## monoclinic hafnium dioxide [#14], carbon substitutional on hafnium, charge state -4, off-site C (interstitial–vacancy-like), free-carrier scattering neglected, defect concentration 1×10²⁰ cm⁻³, 300 K, RTA
HSE06 (partly with r²SCAN force constants) + T-matrix and Boltzmann transport results
remark: the same calculation in r2SCAN missed its lab check on dopants that give free carriers; the defect's scattering is probably a little low; the host's anharmonic force constants fit less well than usual
frequency at which the cumulative κL reaches 50% of its total: 2.0 THz
Λph at 50% cumulative κph: 29 nm